Computed values

[r²SCAN+rVV10] rhombohedral BiSn4Sb2 [R-3m]: NN Sn–Sb separation = 2.98 angstrom, NN Sn–Bi separation = 3.11 angstrom
[r2SCAN meta-GGA] monoclinic Ga2Au3Y [C2/m]: NN Au–Ga separation = 2.48 angstrom, NN Y–Au separation = 3.04 angstrom, NN Y–Ga separation = 3.17 angstrom